DFT results

crystal  space group  system  experiment  theory  remark  formation energy [eV per atom]
Al5AsGaP5  Cm  -  -  PET-MAD-S 1.6 (machine-learned potential)  -  -0.68
ScTlSe2  R-3m  -  -  DFT (PBE)  doubtful: it includes the strain energy of another functional's geometry  -1.31
Mg2SeTe3Zn2  Pm  -  -  PBE+D3(BJ)  -  -0.56
W2SeTe3  Pm  sheet, 1 layer  -  MACE-MPA-0 (machine-learned potential)  doubtful: it includes the strain energy of another functional's geometry  -0.20
zinc-blende Si0.5Ge0.5  F-43m  -  -  r²SCAN+rVV10  doubtful: it includes the strain energy of another functional's geometry  0.02
Al2C3Zr5  R-3m  -  -  DFT (LDA)  doubtful: it includes the strain energy of another functional's geometry  -0.78
ordered Sn0.5Ge0.5  F-43m  -  -  PET-OMat-S (machine-learned potential)  -  0.03
boron phosphide  P6_3/mmc  -  BP (phase not stated): formation enthalpy -27.6 kcal/mol (298 K, crystalline, fluorine bomb calorimetry)  PET-OMat-S (machine-learned potential)  doubtful: it includes the strain energy of another functional's geometry  -0.02
LuNi2B2C  I4/mmm  -  -  DFT (PBE)  -  -0.51
niobium diselenide  P6_3/mmc  -  -  PBE+D3(BJ)  -  -0.86
FeS2Se2Ti2  C2/m  -  -  DFT (PBEsol)  -  -1.12
GePdPtSi  Pm  -  -  DFT (PBEsol)  -  -0.59